Calculated properties

Nb6Al7 in R-3m, Hg substituting for Al (6-fold site), 1 in 28 by r²SCAN+rVV10 → substitutional energy 0.5 eV
Sn$_{2}$HgSe$_{3}$ in C2/c, No. 15, As on the Se site (4-fold site), 1/12 substitution by PET-MAD-S 1.6 (machine-learned potential) → substitutional energy 1.0 eV